Crystal	Symmetry	Functional	Remark	Enthalpy of mixing ΔH_mix from the P63/mmc end members BN and BP [meV per atom]
B3PN2	Cmcm	r²SCAN+rVV10	doubtful: the cell and its end members may not have kept one structure	283.4